First-principles data

crystal, space group, system, functional, remark, result
TaC, "Fm-3m, cubic", "vacancy-assisted Ti migration, replacing tantalum, with a tantalum-site vacancy as its partner", r2SCAN meta-GGA, this method missed its lab check, activation energy for diffusion with a frozen-in vacancy concentration 5.45 eV
amorphous TiO2 with 4.1 OH/nm², -, "reaction O-H* + Mo(NMe2)4 → O-Mo(NMe2)3* + HNMe2 (Mo(NMe2)4 = tetrakis(dimethylamido)molybdenum), A = 1.46 nm², P = 10 Pa", transition-state theory on optB88-vdW//r2SCAN+rVV10, r2SCAN+rVV10 missed its lab check on sticking probabilities; a lower path may exist; an electron probably moves on adsorption; one patch of a glass that a learned potential made, "log10 of the site-normalized net reaction rate in s⁻¹ at 150 °C, with competing channels neglected 4.2; log10 of the site-normalized net reaction rate in s⁻¹ at 250 °C, with competing channels neglected 4.1; log10 of the site-normalized net reaction rate in s⁻¹ at 350 °C, with competing channels neglected 4.1; log10 of the site-normalized net reaction rate in s⁻¹ at 450 °C, with competing channels neglected 4.1"
"iPrOH adsorbed on Si0.5Ge0.5(100)-(2×1), with one H on each dimer atom", -, "coverage 0.82 per nm², intact", r2SCAN+rVV10, not checked against measurements; one random arrangement of the alloy, adsorption energy (negative if bound) -0.37 eV
aqueous half-reaction [MoO2Cl(OH)2]²⁻ + H2O + H⁺ + e⁻ ⇌ [MoCl(OH)5]²⁻, -, -, ωB97M-V/C-PCM//B3LYP-D4 with no outer waters, the same calculation in ωB97M-V/SMD missed its lab check, standard potential E° vs. SHE -0.26 V
α-Al2O3, "R-3c, rhombohedral", "complex formed by a substitutional Ca impurity at the Al site and H at an interstitial site, q = 0, point group C1", RPBE at r2SCAN's lattice, -, "d(H–O) at the defect 0.991 angstrom; H···A distance (A = nearest acceptor faced by the defect H, here O) 1.799 angstrom"
amorphous In-Ga-Zn oxide (In:Ga:Zn = 1:3:6), -, "O atom (bonded to 1 In, 2 Ga and 1 Zn at 1.86 to 2.46 Å), defect-free, quenched sample 4", r2SCAN meta-GGA, such values missed their lab check; a learned potential made the glass, ¹⁷O quadrupolar coupling constant C_Q 2.61 MHz; quadrupolar asymmetry parameter ηQ 0.28
Si, -, "substitutional Ta, net charge +1, off-centre Ta in the optimised geometry", DFT (PBEsol), "from a small supercell, whose images affect the defect strongly", d(Ta–Si) for the 3 closest Si neighboring Ta or its starting site 2.45 angstrom; longitudinal force constant between Ta and each of the 3 nearest Si atoms neighboring it or its starting site 10.8 eV/Å²; tantalum–silicon separation for the 4th closest Si in the combined coordination environment of Ta and its unrelaxed site 2.74 angstrom; Ta–Si stretching force constant for the 4th nearest Si among the neighbors of Ta and of its initial site 3.1 eV/Å²; distance r(Ta–Si) to the 5th–7th closest Si (counting the neighbours of Ta and those of its starting position) 3.08 angstrom; Ta–Si bond-stretching force constant (5th to 7th closest Si atoms among the neighbours of Ta and of its original site) 0.7 eV/Å²
CsCl-type NiAl(110) / about 10 Å of melt-quenched Ti2ON / CsCl-type NiAl(110) junction, -, "small samples, N = 3, lowest-energy one taken, film stack named from the bottom layer upward, close-packed directions parallel", r2SCAN + Landauer transport, this method missed its lab check on sharp joins of pure metals; a learned potential made the glass, area-normalized resistance 4.36 fΩ m²; mean electron reflection probability 81.9 %; Landauer conductance divided by cross-sectional area 0.1876 ×10¹⁵ S/m²
oxygen vacancy near the a-HfO2/a-InGaZn4O7 interface, -, at a depth of 0.6 Å in amorphous InGaZn4O7 from interface 1, HISS, one site in one model; one charge is only metastable; the glass itself may hold the carrier; a nearby site is lower; a lower state of another sort isn't counted; includes a wider rearrangement of the stack; a lower structure may be missing; the same calculation in HSE06 missed its lab check, "Et − Ev (+2/+1), a-InGaZn4O7 4.17 eV; Et − Ev (+2/0), a-InGaZn4O7 3.66 eV"
bare TiN (100) substrate, -, "C atom (in C5H9O2; bonded to 2 O and C) of reacted tBuCOOH (split into C5H9O2 (on Ti) and H (on Ti)), adsorption density 0.86 nm⁻²", r2SCAN on r2SCAN+rVV10 geometries, other products may be lower, "atoms-in-molecules (AIM) charge on C in the ground state 1.63 e; Bader atomic charge q(C) in the core-hole final state, hole charge counted 0.42 e; change in adsorbate Bader electron population from the ground state to the core-hole state (overestimates electron transfer) 0.91"
the gas-phase ion-pair formation e⁻ + ZrCl4(NH3) → ZrCl4⁻ + NH3⁺ + e⁻, -, -, PBE0-D3(BJ)//ωB97X-D3(BJ), not checked against measurements, 0 K thermochemical limit for the reaction 9.36 eV
3C-SiC, F-43m, "V on Si's site, charge +1", r2SCAN meta-GGA, -, distance of the vanadium atom from its nominal lattice position 0.00 angstrom
hydrogen-doped SnO2 (space group P42/mnm) with 3.12% of the oxygen substituted (1.7×10²¹ dopant atoms/cm³), -, "periodically doped with neutral impurities, r2SCAN cell parameters from before doping, excluding SOC", LAK on r2SCAN geometries, "not checked against measurements; the mass is rough, as the band is strongly mixed", zone-folding-corrected Fermi velocity ratio vF(doped)/vF(undoped band) 0.71
gaseous AsO2I, -, name: iododioxoarsenic, B2GP-PLYP-D3(BJ)//ωB97X-D3(BJ), "not checked against measurements; probably a little low, as the bonds to iodine come out too short", vertical first electron affinity 1.60 eV; vertical detachment energy (VDE) of the anion 3.70 eV
"zb-GaN:Sr,Zr with Sr on 8.33% and Zr on 8.33% of cation sites", -, "unstressed, disorder represented by a single Ga40Sr4Zr4N48 quasirandom cell", DFT (PBEsol), not checked against measurements, lattice parameter a 4.614 angstrom
amorphous CaMgSi2O6, -, "reaction Mg-O + H2O → Mg-OH + H-O of one molecule with one Mg-O bond, at one 2.02 Å bond picked for a low transition state and for a low product, with the attacked Mg bonded to 5 O, and the leaving O to 1 Si, 1 Mg and 1 Ca at angles of 88° and 118° to the bond", transition-state theory on r2SCAN+rVV10, "not checked against measurements; a learned potential made the glass; other bonds change too; includes the molecule's move from another atom, where it may react more easily; the attacked bond doesn't fully break; no tunnelling or back reaction", "log10 prefactor (s⁻¹, incl. ZPE term, 25 °C) 14.1; log10 prefactor (s⁻¹, incl. ZPE term, 400 °C) 13.5; log10 prefactor (s⁻¹, incl. ZPE term, 900 °C) 13.4"
reaction O2* → 2 O* on Ru(0001) precovered with 2.0 tmm per nm², -, "1.02 nm² cell, tmm: trimethylenemethane", optB88-vdW//rev-vdW-DF2, "the same calculation in rev-vdW-DF2 missed its lab check on clean surfaces' barriers; no saddle, as the path falls straight to the products; the top lies below the separated reactants or products", "highest energy on the proposed pathway, referenced to products adsorbed on separate slabs 3.47 eV"
MgF2(110) facet, -, "reaction Mg(NH3)* + NH3(g) → Mg(NH3)2* at a top Mg atom (originally bonded to 5 F), surface unit cell of 1.58 nm²", HSE06-D3(BJ)//r2SCAN+rVV10, not checked against measurements; a state may be metastable, energy of reaction for ligand uptake -0.03 eV
bare NiAl (110) substrate, -, "Si atom (in CH3Cl2Si; bonded to C and 2 Cl, and to Ni of the surface) of reacted SiMeCl3 (split into CH3Cl2Si (on Ni) and Cl (on Al and Ni)), adsorption density 1.08 nm⁻²", r2SCAN ΔSCF on r2SCAN+rVV10 geometries, "its lab check passed, but had no case like this; other products may be lower", "Si 2p3/2 binding energy (referenced to the Fermi level, calibrated to one measured line) 101.07 eV"
non-crystalline InGaZnO4, -, "In atom (bonded to 6 O; to 5 O without the defect; 2.60 Å from the defect) at interstitial H (charge +1; as a hydroxyl; nearest metals In at 2.6 Å, In at 2.6 Å, In at 2.8 Å, Ga at 3.3 Å and In at 3.3 Å)", r2SCAN meta-GGA, "such values missed their lab check, which had only other elements; a learned potential made the glass", ¹¹⁵In quadrupolar coupling constant C_Q 78 MHz; quadrupolar asymmetry parameter ηQ 0.68
non-crystalline In-Ga oxide of metal composition In:Ga = 3:1, -, "O atom (neighbours Ga at 1.87 Å (which has 4 O), Ga at 2.05 Å (5 O), In at 2.10 Å (5 O)), sample 2, generated by quenching, no defect introduced", HSE06 ΔSCF on r2SCAN geometries, not checked against measurements; a learned potential made the glass, O 1s BE shift vs. mean O BE of the defect-free film 0.20 eV
the gas-phase dissociative electron attachment e⁻ + MoEtCl → MoCl + C2H5⁻, -, -, B2GP-PLYP-D3(BJ)//ωB97X-D3(BJ), not checked against measurements, 0 K thermochemical limit for the reaction 2.87 eV
Rb4Au7Sn2, "R-3m, rhombohedral", r2SCAN-optimized geometry, r2SCAN + SOC, -, ⟨vF⟩ 5.30 ×10⁵ m/s
bare RuAl (110) substrate, -, "surface Ru atom (bonded to 6 Al and 4 Ru, and to C and Co of the adsorbate; 0.2 Å above the adsorbate-free surface's top heavy atom; one of 2 alike) beside reacted dicobalt hexacarbonyl tert-butylacetylene (split into C10H9Co2O4 (on Al and Ru), 2 × CO (on Ru) and H (on Ru)), adsorption density 1.00 nm⁻²", r2SCAN ΔSCF on r2SCAN+rVV10 geometries, "its lab check passed, but had no case like this; its calibration, in a metal, may not carry over; other products may be lower", "Ru 3d5/2 binding energy (referenced to the Fermi level, calibrated to one measured line) 279.42 eV"
NH3* on Ir(211), -, 1.09 nm² surface supercell, RPBE//rev-vdW-DF2, at best metastable in rev-vdW-DF2, "mean adsorption energy (per adsorbate, negative for favorable adsorption) at a surface density of 9.1 nm⁻² 0.02 eV"
free-standing (111) slab of polar orthorhombic (Pca21) ZrO2 with 5 cation layers, -, "P along c, adsorption of 1 NH2⁻ on the P+ surface and 1 H⁺ on the P− surface per 46 Å²", r2SCAN+rVV10, not checked against measurements; sensitive to the arrangement of H; the k-mesh can miss a band edge, IP of the P+ surface 6.09 eV; IP on the negative side of the polarization 6.03 eV; E_vac − E_CBM at the positive polar face 2.09 eV; P− surface electron affinity 2.04 eV; calculated electronic band gap (counting any surface states) 3.99 eV
gas-phase ligand exchange between WCl6 and Al(CH3)3 to form W(CH3)Cl5 and Al(CH3)2Cl, -, -, ωB97X-D3(BJ), -, change in entropy from reactants to products at 298 K and 1 bar 27.3 J/(mol K); zero-point vibrational energy contribution to the heat of reaction 5.5 kJ/mol
W, "Im-3m, cubic", fully relaxed (112)[11-1] shear deformation, r2SCAN meta-GGA, past the first instability in r2SCAN, volume strain εV under 31.5% applied shear strain 3.9 %; volume strain εV under 35% applied shear strain 4.6 %; volume strain εV under 38.5% applied shear strain 5.3 %; volume strain εV under 42% applied shear strain 6.0 %
Sc-doped wurtzite AlN with Sc on 33.3% of cation sites, -, "(0001) film, -2% biaxial strain, one Al32Sc16N48 SQS", r2SCAN+rVV10, the same calculation in HSE06 missed its lab check, calculated electronic band gap (counting any defect levels) 3.93 eV
amorphous indium gallium zinc oxide with an atomic ratio of In:Ga:Zn = 2:1:1, -, "In atom (with a share of the trapped electrons; neighbours O at 2.10, 2.18, 2.35 and 2.52 Å; nearest metal Ga at 2.77 Å; 2.86 Å from the defect) at interstitial H (charge -1; as a hydroxyl; nearest metals Ga at 2.4 Å, Zn at 2.6 Å, Ga at 2.6 Å, Ga at 2.6 Å and In at 2.9 Å)", r2SCAN meta-GGA, "such values missed their lab check, which had only other elements; a learned potential made the glass; the structure isn't a minimum in HSE06; metals trap two of the electrons, and in HSE06 such forms are almost never as stable as charge +1; includes a lasting rearrangement of the glass", ¹¹⁵In quadrupolar coupling constant C_Q -404 MHz; quadrupolar asymmetry parameter ηQ 0.39
CH4 adsorbate on a Mo/Si-terminated (110) slab of tetragonal MoSi2, -, -, detailed balance with unit sticking on rev-vdW-DF2, this method missed its lab check on binding energies, log10 k_des(200 °C) in s⁻¹ 11.4; log10 k_des(300 °C) in s⁻¹ 11.7; log10 k_des(400 °C) in s⁻¹ 11.9
non-crystalline In-Ga oxide of metal composition In:Ga = 1:1, -, "In atom (neighbours O at 2.05, 2.11, 2.24 and 2.26 Å; nearest metal Ga at 2.93 Å; 1.87 Å from the defect) with the most spin in its sphere at an O vacancy (charge +1; the missing O was bonded to 3 In and 1 Ga; nearest metals In at 1.9 Å, In at 2.1 Å, Ga at 2.4 Å, In at 2.6 Å and In at 3.8 Å)", HSE06 on r2SCAN geometries, not checked against measurements; a learned potential made the glass; this method's Ga and In couplings were 30 to 70% too small in two measured radicals; the isotropic part lacks core polarization; this form is never the stable one in HSE06, Fermi contact term for ¹¹⁵In 3287 MHz; principal ¹¹⁵In hyperfine coupling constant of least magnitude 3190 MHz; principal value of A(¹¹⁵In) with the second-largest magnitude 3193 MHz; ¹¹⁵In HFCC (largest-magnitude principal component) 3479 MHz